At the PET-OMat-S (machine-learned potential) level, Cd₂HgZn₃S₆ in P3m1 shows a formation energy of -0.61 eV per atom.
According to r2SCAN-L, CuTeF₆ in Fm3̄m has a formation energy of -1.85 eV per atom.
According to r²SCAN, Co3PtGeSi3 in R3 has a formation energy of -0.29 eV per atom.
At the HSE level, Zr₃MoRu₂ in P4/mmm shows a formation energy of -0.54 eV per atom.